Simulation summary

Compound  Space group  Case  Theory  Remark  Result
wurtzite GaN  P63mc  Fe on Ga's site next to Si on Ga's site, charge +1, C1 symmetry, local vibrational mode: the 2nd highest of 7  r2SCAN  may lie within the host's longitudinal optical band  change in harmonic wavenumber when the defect's silicon-28 atom is replaced by silicon-30 -6.2 1/cm
monoclinic zirconia  -  H_{i}–Si_{Zr} center, charge -1, C1 symmetry, local vibrational mode: the 4th highest of 6, a bend or wag of H across its bond to Si  r2SCAN  its lab check passed, but had no case like this  change in harmonic wavenumber when the defect's silicon-28 atom is replaced by silicon-30 -7.6 1/cm; ¹⁶O → ¹⁸O isotope shift of the harmonic frequency for an O atom 1.63 Å from the defect Si atom -7.5 1/cm
4H-silicon carbide  -  complex of an interstitial H atom and a vanadium dopant on a Si site, 4H polytype, charge +2, C3v symmetry, local vibrational mode: the only one found about its light atoms, mainly a stretch of C-H  r2SCAN  further local modes may be missing  deuterium isotopic shift Δν in the harmonic approximation (D substituted for the defect H) -849.4 1/cm; H/D wavenumber ratio in the harmonic approximation on deuteration of the defect 1.372; harmonic wavenumber shift on replacing ¹²C with ¹³C at a neighboring site 1.09 Å from the defect H atom -7.2 1/cm
monoclinic HfO2  P21/c  interstitial C, charge +1, C1 symmetry, local vibrational mode: the 2nd highest of 2, an asymmetric O-C-O stretch  r2SCAN  its lab check passed, but had no case like this  Δω_harm (¹²C→¹³C at defect C) -19.1 1/cm
2H-MoS2  P63/mmc  F on S's site next to interstitial H, 2H polytype, at the measured lattice, charge 0, Cs symmetry, local vibrational mode: the highest of 3, mainly a stretch of Mo-H  r2SCAN  -  deuterium isotopic shift Δν in the harmonic approximation (D substituted for the defect H) -607.6 1/cm; H/D wavenumber ratio in the harmonic approximation on deuteration of the defect 1.407
silicon  -  Sb_{Si}–C_{Si} center, charge -1, Cs but nearly C3v symmetry, local vibrational mode: the highest of 2  r2SCAN  -  Δω_harm (¹²C→¹³C at defect C) -24.5 1/cm
β-silicon nitride  -  O_{i}–O_{i} center, charge 0, C1 symmetry, local vibrational mode: the highest of 2 found about its light atoms, mainly a stretch of N-N  r2SCAN  further local modes may be missing  change in harmonic vibrational frequency on ¹⁵N labelling of the ¹⁴N atom of the defect -29.0 1/cm; harmonic mode shift Δν on ¹⁵N labelling of one ¹⁴N site 1.24 Å away from the defect N -23.7 1/cm
alpha-quartz silica  -  Li_{i}–C_{Si} center, charge -1, C1 symmetry, local vibrational mode: the 2nd highest of 3, an asymmetric O-C-O stretch, in a phonon gap  r2SCAN  its lab check passed, but had no case like this  Δω_harm (¹²C→¹³C at defect C) -18.5 1/cm
gallium arsenide  -  B_{Ga}, charge 0, Td symmetry, local vibrational mode: the only one, 3-fold degenerate  r2SCAN  -  isotopic shift Δν in the harmonic approximation (¹⁰B relative to ¹¹B at the B atom of the defect) 22.4 1/cm
c-indium oxide  -  O_{i}–Zr_{In} center, charge +1, C1 symmetry, local vibrational mode: the highest of 2, mainly a stretch of O-O  r2SCAN  its lab check passed, but had no case like this  Δω_harm (¹⁶O → ¹⁸O at the defect O) -24.6 1/cm; ν_harm(¹⁸O) − ν_harm(¹⁶O) for substitution of one oxygen atom 1.47 Å from the O of the defect -25.8 1/cm
zinc-blende SiGe  F-43m  interstitial H next to interstitial O, an ordered alloy, charge +1, C1 symmetry, local vibrational mode: the 4th highest of 5 found about its light atoms  r2SCAN  further local modes may be missing  deuterium isotopic shift Δν in the harmonic approximation (D substituted for the defect H) -8.9 1/cm; H/D wavenumber ratio in the harmonic approximation on deuteration of the defect 1.019; Δω_harm (¹⁶O → ¹⁸O at the defect O) -9.2 1/cm; isotopic shift Δν in the harmonic approximation (³⁰Si relative to ²⁸Si at a site 1.72 Å from the O of the defect) -5.7 1/cm
HfZrO4  Pc  Ti on Hf's site next to interstitial H, polar orthorhombic phase, Hf and Zr in alternate (001) planes, charge +1, C1 symmetry, local vibrational mode: the 2nd highest of 2, a bend or wag of H across its bond to O  r2SCAN  -  ¹⁶O → ¹⁸O isotope shift of the harmonic frequency for an O atom 0.97 Å from the defect H atom -1.8 1/cm
IGZO  No. 10  N_{O}–N_{O} center, Ga and Zn ordered in rows, charge +3, C1 symmetry, local vibrational mode: the only one found about its light atoms, mainly a stretch of N-N  r2SCAN  its lab check passed, but had no case like this; further local modes may be missing  harmonic isotopic shift on replacing both ¹⁴N atoms of the defect with ¹⁵N -63.7 1/cm
beta-Ga2O3  C2/m  Be on Ga's site next to S on O's site, charge +3, at a 6-fold site of Ga and a 4-fold site of O, C1 but nearly Cs symmetry, local vibrational mode: the highest of 3  r2SCAN  its lab check passed, but had no case like this; the structure may be metastable in r2SCAN  harmonic isotope shift for ³²S → ³⁴S at the S atom of the defect -6.2 1/cm; ¹⁶O → ¹⁸O isotope shift of the harmonic frequency for an O atom 1.58 Å from the defect S atom -12.7 1/cm
h-BN  P63/mmc  interstitial H next to interstitial H, at the measured lattice, charge 0, nearly C2h symmetry, local vibrational mode: the only one, mainly a stretch of H-H  r2SCAN  -  deuterium isotope shift of the vibrational frequency in the harmonic approximation (both defect H atoms replaced by D) -1303.5 1/cm; harmonic frequency ratio r = ω(H,H)/ω(D,D) for the doubly deuterated defect 1.414
zinc oxide  -  H_{i}–Cu_{Zn} center, charge +1, Cs symmetry, local vibrational mode: the 4th highest of 4, mostly of atoms other than the defect's H, in a phonon gap  r2SCAN  its lab check passed, but had no case like this  deuterium isotopic shift Δν in the harmonic approximation (D substituted for the defect H) -10.8 1/cm; H/D wavenumber ratio in the harmonic approximation on deuteration of the defect 1.033; ¹⁶O → ¹⁸O isotope shift of the harmonic frequency for an O atom 0.97 Å from the defect H atom -14.0 1/cm